* Ga$_{3}$Al$_{4}$BN$_{8}$ in Cm, #8, Pb substituting for Ga (site 2 of 2), 1 in 12: r2SCAN+rVV10 (remark: doubtful: it includes the strain energy of another functional's geometry) substitutional energy 5.40 eV